Calculated properties

At the r²SCAN level, NaOs$_{2}$O$_{5}$Cl$_{2}$ (space group #139) shows a largest local moment of 0.64 μ_B, a net magnetization of 0.00 T, an absolute DOS spin polarization at E$_{F}$ of 0.0 % and a magnetic energy difference ΔE = E$_{other}$ − E$_{FM}$ (lowest-energy other order) of -51 meV per magnetic atom.